Computed values

| Compound | Space group | Theory | Result |
|---|---|---|---|
| ordered CuIn₀.₅Al₀.₅O₂ | P3̄m1 | GW (G0W0 from PBEsol) | theoretical electronic band gap 1.9 eV |
| ScZnInC2 | P-4m2 | PBE | lowest q = 0 optical phonon frequency ν_opt (minus sign if imaginary) 42.47 cm^-1 |